Computed values

At the ωB97M-V//ωB97X-D3(BJ) level, the dissociation of rearranged TaO2H⁺ into TaO2 and H⁺ in the gas phase (remark: not checked against measurements) shows a dissociation energy at 0 K of 8.67 eV.

At the detailed balance with unit sticking on r2SCAN+rVV10//rev-vdW-DF2 level, SiF2I2 adsorbed on the Si-terminated C54 TiSi2(111) surface (remark: the same calculation in rev-vdW-DF2 missed its lab check on binding energies) shows a log10 k_des (s⁻¹) at 200 °C of 12.6, a log10 k_des (s⁻¹) at 300 °C of 13.3 and a log10 k_des (s⁻¹) at 400 °C of 13.8.